We ran LDA on CaIn2P2 (space group R-3m) and found that its formation energy per atom is -0.64 eV per atom.
When AgCuAl (space group P-3m1) is calculated with SevenNet-0 (machine-learned potential) (remark: without LO-TO splitting), the top zone-centre optical mode is 264 cm⁻¹.